Simulation summary

We ran r²SCAN on a neutral vacancy on the aluminum sublattice (10-fold site) in SrPd4Al8 (C2/m) (26-atom supercell) and found that its average outward movement of the atoms coordinating the defect site is -0.011 Å and its displacement d_max of the most displaced host atom is 0.140 Å.

We ran r²SCAN on a neutral vacancy on the oxygen sublattice in SnB2TiO6 (R-3) (40-atom supercell) and found that its average outward movement of the atoms coordinating the defect site is -0.191 Å and its displacement d_max of the most displaced host atom is 0.487 Å.